First-principles data

| crystal | symmetry | method | electron density of states mass [m_e] | effective density of conduction states at 300 K [per cm³] | distance to the next conduction band [eV] | hole mass [m_e] | hole density of states mass [m_e] | effective density of valence states at 300 K [per cm³] |
|---|---|---|---|---|---|---|---|---|
| La2NSeF | C2/m | r²SCAN | 1.6 | 5e+19 | 0.68 | 2.4 | 5.3 | 3.1e+20 |